Computed values

Q: What does r2SCAN with HSE06 band edges give for K on C's site in 4H-SiC (P63mc) (on the 2b site with 4 Si neighbours at a mean 1.88 Å) (remark: a lower state may be missing; the host's gap may be too narrow)?
A: The transition level above valence band (+2/+1) is 1.45 eV and the transition level below conduction band (+2/+1) is 1.69 eV.

Q: What does HISS give for a W interstitial (W_i) in wurtzite gallium nitride (P6_3mc) (net spin 1 μB at charge +1 and 0 μB at charge 0) (remark: the same atoms are lower as another defect; this method missed its lab check)?
A: The transition level above valence band (+1/0) is 3.20 eV and the transition level below conduction band (+1/0) is 0.86 eV.